Computed values

Crystal & Symmetry & System & Functional & Result \\
\hline
MoNiB2 & No. 11 & neutral interstitial carbon atom (C_i), 32-atom supercell & HISS & N(E) within ~0.4 eV of E_F 0.211 states/eV per atom \\
SrZn2As2 & - & (100) film, about 8 Å thick (on the ordered crystal's own axes), with Sb for the outermost As & PBEsol & E_vac − E_F 3.78 eV \\